Simulation summary

At the PBE+D3(BJ) level, selenium monosulfide in C2, #5 (remark: doubtful: the cell and its end members may not have kept one structure) shows an enthalpy of mixing ΔH_mix with respect to pure P3121 selenium and P3121 sulfur of 41.47 meV atom⁻¹.

According to MACE-MPA-0+D3(BJ) (machine-learned potential), S1 Se2 in C2, #5 (remark: doubtful: it relaxed to a cell whose proportions differ from the given one's by over 8%) has an enthalpy of mixing ΔH_mix with respect to pure P3121 selenium and P3121 sulfur of 29.54 meV atom⁻¹.

At the B3LYP level, S11 Se1 in C2, #5 (remark: doubtful: it includes the strain energy of another functional's geometry) shows an enthalpy of mixing ΔH_mix with respect to pure P3121 selenium and P3121 sulfur of 8.257 meV atom⁻¹.

At the PBE+D3(BJ) level, Se8S in P1 (remark: doubtful: the cell and its end members may not have kept one structure) shows an enthalpy of mixing ΔH_mix with respect to pure P3121 selenium and P3121 sulfur of 10.73 meV atom⁻¹.